{"compound": "Sc3Cu2Al(101) slab", "space_group": "P4/mmm", "system": "9.2 Å film", "method": "r2SCAN meta-GGA", "mean nearest-neighbor separation [Å]": 2.743, "slab thickness between the outermost nuclei [Å]": 7.803, "minimum nearest-neighbour distance [Å]": 2.589}
{"compound": "In2PAs(100) slab", "space_group": "Pmn21", "system": "8.5 Å film", "method": "HSE06 hybrid DFT", "mean nearest-neighbor separation [Å]": 2.563, "slab thickness between the outermost nuclei [Å]": 7.077, "minimum nearest-neighbour distance [Å]": 2.516}
{"compound": "HfAuAg", "space_group": "P4/mmm", "system": "(110) surface, 9.9 Å film", "method": "r2SCAN meta-GGA", "mean nearest-neighbor separation [Å]": 2.847, "slab thickness between the outermost nuclei [Å]": 7.673, "minimum nearest-neighbour distance [Å]": 2.829}
{"compound": "SrCuO2(100) slab", "space_group": "Cmcm", "system": "3.6 Å film", "method": "r2SCAN meta-GGA", "mean nearest-neighbor separation [Å]": 1.981, "slab thickness between the outermost nuclei [Å]": 2.352, "minimum nearest-neighbour distance [Å]": 1.868}
{"compound": "GaAl4Sb5(100) slab", "space_group": "I-4m2", "system": "6.5 Å film", "method": "HSE06 hybrid DFT", "mean nearest-neighbor separation [Å]": 2.660, "slab thickness between the outermost nuclei [Å]": 4.877, "minimum nearest-neighbour distance [Å]": 2.647}
{"compound": "AuAsTe4", "space_group": "C2/m", "system": "(010) surface, 8.4 Å film", "method": "r2SCAN meta-GGA", "mean nearest-neighbor separation [Å]": 2.690, "slab thickness between the outermost nuclei [Å]": 6.587, "minimum nearest-neighbour distance [Å]": 2.628}
{"compound": "InGa5Se2S4", "space_group": "Cm", "system": "isolated sheet, 1 layer", "method": "HSE06+D3", "mean nearest-neighbor separation [Å]": 2.376, "separation of the outermost nuclei along the surface normal [Å]": 4.927, "length of lattice vector a [Å]": 3.682, "unit cell dimension b [Å]": 19.18}
{"compound": "Hf4NbS10", "space_group": "C2/m", "system": "isolated sheet, 1 layer", "method": "r2SCAN+D3(BJ)", "mean nearest-neighbor separation [Å]": 2.520, "separation of the outermost nuclei along the surface normal [Å]": 2.966, "length of lattice vector a [Å]": 3.579, "unit cell dimension b [Å]": 31.09}
{"compound": "Ge4C(11-20) slab", "space_group": "R-3m", "system": "5.6 Å film", "method": "r2SCAN meta-GGA", "mean nearest-neighbor separation [Å]": 2.148, "slab thickness between the outermost nuclei [Å]": 4.878, "minimum nearest-neighbour distance [Å]": 1.534}
{"compound": "LiTl2TiCl6(10-10) slab", "space_group": "P-3m1", "system": "17.8 Å film", "method": "HSE06 hybrid DFT", "mean nearest-neighbor separation [Å]": 2.599, "slab thickness between the outermost nuclei [Å]": 16.15, "minimum nearest-neighbour distance [Å]": 2.367}
{"compound": "MgCd2S3", "space_group": "Cmc21", "system": "(010) surface, 7.1 Å film", "method": "HSE06 hybrid DFT", "mean nearest-neighbor separation [Å]": 2.420, "slab thickness between the outermost nuclei [Å]": 5.272, "minimum nearest-neighbour distance [Å]": 2.341}
{"compound": "AuAg4In", "system": "(100) slab, about 13 Å thick (on the ordered crystal's own axes), with Cu for the outermost Ag", "method": "DFT (PBEsol)", "mean nearest-neighbor separation [Å]": 2.667, "separation of the outermost nuclei along the surface normal [Å]": 10.12, "separation between a replacement atom and the closest atom in the rest of the thin film [Å]": 2.534}